ordered Ta0.25Nb0.75C (Pmmm), +3% strain along [001], no Poisson relaxation; MACE-MPA-0 (machine-learned potential); energy difference ΔE with respect to the unstrained lattice: 17.01 meV/atom; uniaxial stress (tension positive): 15.34 GPa
Al2CoLa3O9 (P4/mmm); PBEsol (remark: doubtful); N(E) within ~0.4 eV of EF: 0.182 states/eV per atom; spin polarisation near the Fermi level: -63.23 %; max. atomic spin moment ms: 1.007 μ_B